According to r²SCAN, monoclinic TaLi3O4 [P2/c] has a vibrational free energy (50 K) of 70 meV/atom, a vibrational free energy (100 K) of 69 meV/atom, a vibrational free energy (200 K) of 62 meV/atom, a vibrational free energy (298 K) of 48 meV/atom, a vibrational free energy (600 K) of -30 meV/atom and a vibrational free energy (1000 K) of -189 meV/atom.
At the r2SCAN+U+rVV10 level, α-CrF4 [P42/mnm] shows a vibrational free energy (50 K) of 62 meV/atom, a vibrational free energy (100 K) of 60 meV/atom, a vibrational free energy (200 K) of 49 meV/atom, a vibrational free energy (298 K) of 29 meV/atom, a vibrational free energy (600 K) of -67 meV/atom and a vibrational free energy (1000 K) of -250 meV/atom.
At the r²SCAN level, Tl3AsO4 [P63] shows a vibrational free energy (50 K) of 46 meV/atom, a vibrational free energy (100 K) of 40 meV/atom, a vibrational free energy (200 K) of 16 meV/atom, a vibrational free energy (298 K) of -17 meV/atom, a vibrational free energy (600 K) of -157 meV/atom and a vibrational free energy (1000 K) of -400 meV/atom.
According to r2SCAN+rVV10, zero-dimensional perovskite SnCs4Br6 has a vibrational free energy (50 K) of 10 meV/atom, a vibrational free energy (100 K) of -2 meV/atom, a vibrational free energy (200 K) of -41 meV/atom, a vibrational free energy (298 K) of -93 meV/atom, a vibrational free energy (600 K) of -296 meV/atom and a vibrational free energy (1000 K) of -626 meV/atom.
According to r2SCAN+U, Li2VBr4 [Cmmm] has a vibrational free energy (50 K) of 27 meV/atom, a vibrational free energy (100 K) of 22 meV/atom, a vibrational free energy (200 K) of -1 meV/atom, a vibrational free energy (298 K) of -34 meV/atom, a vibrational free energy (600 K) of -180 meV/atom and a vibrational free energy (1000 K) of -433 meV/atom.
According to r²SCAN, monoclinic Al10Ba3GeO20 [C2/m] has a vibrational free energy (50 K) of 82 meV/atom, a vibrational free energy (100 K) of 81 meV/atom, a vibrational free energy (200 K) of 74 meV/atom, a vibrational free energy (298 K) of 61 meV/atom, a vibrational free energy (600 K) of -13 meV/atom and a vibrational free energy (1000 K) of -164 meV/atom.
At the r²SCAN level, monoclinic Ag2SrGeSe2S2 [C2] shows a vibrational free energy (50 K) of 25 meV/atom, a vibrational free energy (100 K) of 18 meV/atom, a vibrational free energy (200 K) of -8 meV/atom, a vibrational free energy (298 K) of -45 meV/atom, a vibrational free energy (600 K) of -203 meV/atom and a vibrational free energy (1000 K) of -472 meV/atom.
At the r²SCAN level, tetragonal RhLaAs [I41md] shows a vibrational free energy (50 K) of 22 meV/atom, a vibrational free energy (100 K) of 16 meV/atom, a vibrational free energy (200 K) of -9 meV/atom, a vibrational free energy (298 K) of -47 meV/atom, a vibrational free energy (600 K) of -204 meV/atom and a vibrational free energy (1000 K) of -473 meV/atom.
According to r²SCAN, monoclinic TiBaGe2O7 [C2] has a vibrational free energy (50 K) of 70 meV/atom, a vibrational free energy (100 K) of 68 meV/atom, a vibrational free energy (200 K) of 59 meV/atom, a vibrational free energy (298 K) of 42 meV/atom, a vibrational free energy (600 K) of -45 meV/atom and a vibrational free energy (1000 K) of -214 meV/atom.
At the r2SCAN+rVV10 level, cubic SrPo [Fm-3m] shows a vibrational free energy (50 K) of 14 meV/atom, a vibrational free energy (100 K) of 4 meV/atom, a vibrational free energy (200 K) of -30 meV/atom, a vibrational free energy (298 K) of -76 meV/atom, a vibrational free energy (600 K) of -261 meV/atom and a vibrational free energy (1000 K) of -568 meV/atom.
At the r²SCAN level, Ba(OCN)I [Pnma] shows a vibrational free energy (50 K) of 74 meV/atom, a vibrational free energy (100 K) of 69 meV/atom, a vibrational free energy (200 K) of 48 meV/atom, a vibrational free energy (298 K) of 19 meV/atom, a vibrational free energy (600 K) of -107 meV/atom and a vibrational free energy (1000 K) of -328 meV/atom.
At the r²SCAN level, orthorhombic Al2Ca3Si2 [Immm] shows a vibrational free energy (50 K) of 38 meV/atom, a vibrational free energy (100 K) of 36 meV/atom, a vibrational free energy (200 K) of 21 meV/atom, a vibrational free energy (298 K) of -4 meV/atom, a vibrational free energy (600 K) of -123 meV/atom and a vibrational free energy (1000 K) of -339 meV/atom.
At the r²SCAN level, tetragonal ZnAg2SiO4 [I-4] shows a vibrational free energy (50 K) of 63 meV/atom, a vibrational free energy (100 K) of 59 meV/atom, a vibrational free energy (200 K) of 43 meV/atom, a vibrational free energy (298 K) of 19 meV/atom, a vibrational free energy (600 K) of -90 meV/atom and a vibrational free energy (1000 K) of -290 meV/atom.
According to r²SCAN, tetragonal InNi2La2 [P4/mbm] has a vibrational free energy (50 K) of 15 meV/atom, a vibrational free energy (100 K) of 7 meV/atom, a vibrational free energy (200 K) of -24 meV/atom, a vibrational free energy (298 K) of -68 meV/atom, a vibrational free energy (600 K) of -245 meV/atom and a vibrational free energy (1000 K) of -541 meV/atom.
According to r²SCAN, orthorhombic ScB2C2 [Pbam] has a vibrational free energy (50 K) of 118 meV/atom, a vibrational free energy (100 K) of 118 meV/atom, a vibrational free energy (200 K) of 115 meV/atom, a vibrational free energy (298 K) of 107 meV/atom, a vibrational free energy (600 K) of 58 meV/atom and a vibrational free energy (1000 K) of -54 meV/atom.
According to r2SCAN+U, triclinic BaFe2P2O8 [P1] has a vibrational free energy (50 K) of 82 meV/atom, a vibrational free energy (100 K) of 80 meV/atom, a vibrational free energy (200 K) of 71 meV/atom, a vibrational free energy (298 K) of 55 meV/atom, a vibrational free energy (600 K) of -28 meV/atom and a vibrational free energy (1000 K) of -189 meV/atom.
At the r²SCAN level, trigonal V5S6 [P-31c] shows a vibrational free energy (50 K) of 46 meV/atom, a vibrational free energy (100 K) of 44 meV/atom, a vibrational free energy (200 K) of 33 meV/atom, a vibrational free energy (298 K) of 13 meV/atom, a vibrational free energy (600 K) of -90 meV/atom and a vibrational free energy (1000 K) of -285 meV/atom.
At the r²SCAN level, monoclinic BaO6 [C2/c] shows a vibrational free energy (50 K) of 57 meV/atom, a vibrational free energy (100 K) of 52 meV/atom, a vibrational free energy (200 K) of 33 meV/atom, a vibrational free energy (298 K) of 3 meV/atom, a vibrational free energy (600 K) of -124 meV/atom and a vibrational free energy (1000 K) of -347 meV/atom.
According to r²SCAN, monoclinic W2NdRbO8 [C2/c] has a vibrational free energy (50 K) of 67 meV/atom, a vibrational free energy (100 K) of 64 meV/atom, a vibrational free energy (200 K) of 53 meV/atom, a vibrational free energy (298 K) of 34 meV/atom, a vibrational free energy (600 K) of -61 meV/atom and a vibrational free energy (1000 K) of -241 meV/atom.
At the r²SCAN level, monoclinic RuSrO3 [P21/m] shows a vibrational free energy (50 K) of 62 meV/atom, a vibrational free energy (100 K) of 61 meV/atom, a vibrational free energy (200 K) of 51 meV/atom, a vibrational free energy (298 K) of 33 meV/atom, a vibrational free energy (600 K) of -57 meV/atom and a vibrational free energy (1000 K) of -232 meV/atom.
According to r2SCAN+rVV10, monoclinic Zn2HgTe3 [Cc] has a vibrational free energy (50 K) of 19 meV/atom, a vibrational free energy (100 K) of 11 meV/atom, a vibrational free energy (200 K) of -18 meV/atom, a vibrational free energy (298 K) of -59 meV/atom, a vibrational free energy (600 K) of -230 meV/atom and a vibrational free energy (1000 K) of -516 meV/atom.
At the r2SCAN+rVV10 level, cubic ordered Mg0.75Zn0.25Te [P-43m] shows a vibrational free energy (50 K) of 27 meV/atom, a vibrational free energy (100 K) of 21 meV/atom, a vibrational free energy (200 K) of -3 meV/atom, a vibrational free energy (298 K) of -38 meV/atom, a vibrational free energy (600 K) of -188 meV/atom and a vibrational free energy (1000 K) of -447 meV/atom.
According to r2SCAN+rVV10, rhombohedral BiTlTe2 [R-3m] has a vibrational free energy (50 K) of 10 meV/atom, a vibrational free energy (100 K) of -1 meV/atom, a vibrational free energy (200 K) of -39 meV/atom, a vibrational free energy (298 K) of -90 meV/atom, a vibrational free energy (600 K) of -290 meV/atom and a vibrational free energy (1000 K) of -616 meV/atom.
At the r2SCAN+U level, rhombohedral Ti2MnZnO6 [R3] shows a vibrational free energy (50 K) of 67 meV/atom, a vibrational free energy (100 K) of 66 meV/atom, a vibrational free energy (200 K) of 58 meV/atom, a vibrational free energy (298 K) of 43 meV/atom, a vibrational free energy (600 K) of -40 meV/atom and a vibrational free energy (1000 K) of -204 meV/atom.